RbKNaSb (110) (space group F-43m, #216), d<sub>slab</sub> = 11.5 Å / HISS (remark: doubtful: it includes the strain energy of another functional's geometry) / specific surface energy: 0.26 J/m^2
Heusler TiCo2Al (space group Fm-3m), (110) surface, 4.1 Å film / EAM (force field) / specific surface energy: 1.47 J/m^2
Mg<sub>2</sub>PdAl (0001) (space group P6<sub>3</sub>/mmc, #194), d<sub>slab</sub> = 8.6 Å / EAM (force field) / specific surface energy: 0.45 J/m^2
Cu<sub>2</sub>HgGeS<sub>3</sub>Se (010) (space group Cm, #8), d<sub>slab</sub> = 7.8 Å / HISS (remark: doubtful: it includes the strain energy of another functional's geometry) / specific surface energy: 0.43 J/m^2
BaMgS<sub>2</sub> (010) (space group Pmmn, #59), d<sub>slab</sub> = 12.5 Å / DFT (r2SCAN) / specific surface energy: 0.55 J/m^2
Ti<sub>3</sub>MoCu<sub>2</sub> (101) (space group P4/mmm, #123), d<sub>slab</sub> = 11.8 Å / vdW-DF3-opt1 (remark: doubtful: it includes the strain energy of another functional's geometry) / specific surface energy: 2.49 J/m^2
AgBiSF<sub>2</sub> (110) (space group Cmcm, #63), d<sub>slab</sub> = 11.0 Å / r2SCAN+D3(BJ) (remark: doubtful: the cells may differ in a second way, such as a distortion that only some of them made, so their differences needn't come from the stated change) / specific surface energy: 0.35 J/m^2
SrY2S3 (space group P-3m1), (11-20) surface, 7.9 Å film / r2SCAN+SOC (remark: doubtful: it includes the strain energy of another functional's geometry) / specific surface energy: 1.08 J/m^2
SrNiGe<sub>2</sub> (11-20) (space group R-3m, #166), d<sub>slab</sub> = 6.0 Å / r2SCAN+rVV10 / specific surface energy: 1.05 J/m^2
GdScSi (100) (space group I4/mmm, #139), d<sub>slab</sub> = 4.2 Å / hybrid DFT (HSE06) (remark: doubtful: it includes the strain energy of another functional's geometry) / specific surface energy: 1.21 J/m^2
Ti<sub>3</sub>Ir (110) (space group Fm-3m, #225), d<sub>slab</sub> = 8.8 Å / r2SCAN+SOC / specific surface energy: 2.14 J/m^2
ScAl2Si (space group I-4m2), (100) surface, 3.9 Å film / DFT-PBEsol / specific surface energy: 1.38 J/m^2